Compound & Case & Method & Local magnetic moment in the atomic spheres of the Br at 14.8 fs [μ_B] & Local magnetic moment in the atomic spheres of the Br at 29.8 fs [μ_B] & Local magnetic moment in the atomic spheres of the Br at 44.8 fs [μ_B] & Local magnetic moment in the atomic spheres of the Br at 61.3 fs [μ_B] & Local magnetic moment in the atomic spheres of the Br at 79.3 fs [μ_B] \\
\hline
($\bar{1}$11) surface of monoclinic HfO$_2$, hydroxylated with 2.3 terminal and 2.3 bridging OH groups per nm², after exchange of OH for Br at 0.8 per nm² & recoil ejection of Br from the surface, outermost Br atom with 3 Br-Hf bonds to the surface, 5.641 eV recoil along the outward surface normal, 1.31 nm² cell, 0 K, single trajectory & r2SCAN molecular dynamics & 0.00 & 0.00 & 0.00 & 0.00 & 0.00 \\